First-principles data

GGA-PBEsol run on orthorhombic intermetallic Zr₂Co₂Au [#71] finished: vL (polycrystal) = 4.686 km/s, vt (polycrystal) = 2.086 km/s, elastic-constant Debye temperature TD = 278.5 K
rev-vdW-DF2 run on hexagonal intermetallic BaLaCu₄ [#191] finished: calculated E_gap = 0.00 eV
GGA-PBEsol run on orthorhombic potassium lithium selenide KLiSe [#62] finished: εs = 10.3
HSE run on tetragonal intermetallic SrCuPtSn₂ [#119] finished: volume per atom = 23.4 Å3/atom
r²SCAN run on ZrSi3C4 [P-4m2], on the lattice of TiSi3C4 finished: calculated smallest direct gap = 1.077 eV
r²SCAN run on SrMg2PtIn [I4mm] finished: density of states within about 0.2 eV of the Fermi energy = 0.502 states/eV per atom, Drude ħω_p (rms average over x, y and z) = 5.635 eV, in-plane Drude plasma frequency = 5.513 eV, ħω_p,c = 5.871 eV, directionally averaged resistivity–mean free path product = 12.39 10⁻¹⁶ Ω m², product of resistivity and electron mean free path in the ab plane = 12.31 10⁻¹⁶ Ω m²
mBEEF run on Ta5NbC3 [Cm] finished: heat of formation = -0.56 eV atom⁻¹
GGA-PBEsol run on hexagonal intermetallic Y₃IrZn₂Al₃ [#189] finished: volume per atom = 19.5 Å3/atom
PET-MAD-S 1.6 (machine-learned potential) run on rhombohedral Ca₂AuO₂Cl [#166] finished: compression modulus = 63 GPa
PET-OMat-S (machine-learned potential) run on tetragonal Ga₂AlBAs₄ [#111] finished: heat of formation = -0.18 eV atom⁻¹
GGA-PBEsol run on CaNi2LiZn2 [P-3m1] finished: lowest zone-centre optic mode frequency (negative when imaginary) = 56.51 1/cm
HSE run on trigonal Sr₂CN₂F₂ [#164], uniaxial [11̄00] strain of -0.5% (remark: without LO-TO splitting) finished: highest optical phonon frequency at Γ = 2153 1/cm
GGA-PBEsol run on monoclinic thallium mercury telluride Tl₂HgTe₂ [#11] (remark: without LO-TO splitting) finished: highest optical phonon frequency at Γ = 109 1/cm
r2SCAN+rVV10 run on Sb2STeSe [P2/m] finished: lowest zone-centre optic mode frequency (negative when imaginary) = 38.42 1/cm
HLE16 run on cubic KSbF₆ (potassium hexafluoroantimonate(V)) [#225] finished: conduction-band effective mass = 2.45 m_0
PET-OMat-S (machine-learned potential) run on Ca3BSbO3 [P63/mmc] finished: lowest zone-centre optic mode frequency (negative when imaginary) = 50.90 1/cm
HSE run on hexagonal intermetallic LaPdSn [#194] finished: elastic-constant Debye temperature TD = 233.0 K
HSE12s run on monoclinic Ba₂Bi₂O₂TeS₂ [#12] (remark: doubtful: the cell and its end members may not have kept one structure) finished: enthalpy of mixing ΔH_mix from the C2/m end members Ba₂Bi₂O₂S₃ and Ba₂Bi₂O₂Te₃ = 26.17 meV per atom
r2SCAN0 run on cubic francium aluminum oxide FrAlO₂ [#227] finished: calculated smallest direct gap = 7.073 eV
rVV10 run on hexagonal C₆N₆O₃ [#176] finished: elastic tensor component C33 = 22.63 GPa, elastic tensor component C44 = 3.52 GPa, ν (Hill average) = 0.320
r²SCAN run on orthorhombic yttrium scandium indium nitride YSc₂InN₄ [#47] finished: unit-cell edge length a = 3.290 angstrom, b = 4.695 angstrom, c-axis lattice parameter = 6.508 angstrom, ρ_calc = 5.776 g/cc, ⟨dNN⟩ = 2.302 angstrom
r²SCAN run on monoclinic gallium aluminum indium nitride GaAlIn₂N₄ [#7] finished: ρ_calc = 6.099 g/cc, ⟨dNN⟩ = 1.962 angstrom, unit-cell edge length a = 5.404 angstrom, b = 5.757 angstrom, c-axis lattice parameter = 8.597 angstrom, conventional unit cell angle β = 128.9 deg
GGA-PBEsol run on Mg3In [P63/mmc], on the lattice of Ti3In finished: density of states within about 0.2 eV of the Fermi energy = 0.399 states/eV per atom
HSE06+D3(BJ) run on Al4Ga2N3P3 [Cm] finished: volume per atom = 14.7 Å3/atom
LDA run on orthorhombic hafnium gold boride Hf₂AuB₂ [#65] (remark: doubtful: it includes the strain energy of another functional's geometry) finished: heat of formation = -0.80 eV atom⁻¹
rSCAN run on Cs2AuBr [R3m] (remark: doubtful: it includes the strain energy of another functional's geometry) finished: heat of formation = -1.15 eV atom⁻¹
LDA run on tetragonal intermetallic Mg₂HfZn₃ [#123] finished: heat of formation = -0.14 eV atom⁻¹
rVV10 run on trigonal Ga₆Se₅S [#156], uniaxial [11̄00] strain of +1.6% finished: volume per atom = 25.3 Å3/atom
GGA-PBEsol run on rhombohedral francium indium selenide FrInSe₂ [#166] finished: lowest zone-centre optic mode frequency (negative when imaginary) = 42.97 1/cm
r²SCAN run on orthorhombic intermetallic ZrRhPdAu [#47], uniaxial [010] strain of +1.6% (remark: without LO-TO splitting) finished: highest optical phonon frequency at Γ = 193 1/cm
r2SCAN+D3(BJ)-ATM run on orthorhombic Cs₂SnBrI₃ [#71] finished: mh* (harmonic average over directions) = 0.132 m_0
GGA-PBEsol run on rhombohedral cadmium indium gallium oxide Cd₂In₃GaO₈ [#166] finished: heat of formation = -1.54 eV atom⁻¹